Computed values

Calculations on chlorine replacing oxygen adjacent to silicon replacing zirconium in baddeleyite (zirconium(IV) oxide) (charge 0, spin 1/2, on the O site with 3 Zr at a mean 2.09 Å, about C1 symmetry, nucleus: Zr with 6 O at 2.11 to 2.30 Å and 1 Cl at 2.54 Å, with the most spin) with DFT-HSE06 (remark: hardly checked against measurements for such a metal; this charge is never the stable one; much of the isotropic part may be the PAW potential's error; the isotropic part is numerically unsure by about 3 MHz; the orbital term is left out, and may be large; the isotropic part lacks core polarization) yield an a<sub>iso</sub>(⁹¹Zr) of 51.8 MHz.
Calculations on La on Hf's site next to Y on Zr's site in HfZrO4 (Pc) (polar orthorhombic phase, Hf and Zr in alternate (001) planes, charge -1, spin 1/2, about C1 symmetry, nucleus: Zr with 7 O at 2.04 to 2.22 Å, 3.19 Å from the atom with the most spin) with r²SCAN on HSE06 geometries (remark: this charge is never the stable one; the defect's images may have set the spin's place; the isotropic part is numerically unsure by about 3 MHz; the isotropic part lacks core polarization; in a test radical the isotropic part was over 25% off the all-electron value) yield an a<sub>iso</sub>(⁹¹Zr) of 4.99 MHz.
Calculations on aluminum replacing silicon adjacent to an oxygen-site vacancy in tetragonal zirconium(IV) silicate (I4<sub>1</sub>/amd) (charge 0, spin 1/2, about Cs symmetry, nucleus: Zr with 7 O at 2.09 to 2.23 Å, 3.07 Å from the atom with the most spin) with r²SCAN on HSE06 geometries (remark: the isotropic part is numerically unsure by about 3 MHz; the isotropic part lacks core polarization; in a test radical the isotropic part was over 25% off the all-electron value) yield an a<sub>iso</sub>(⁹¹Zr) of -2.04 MHz.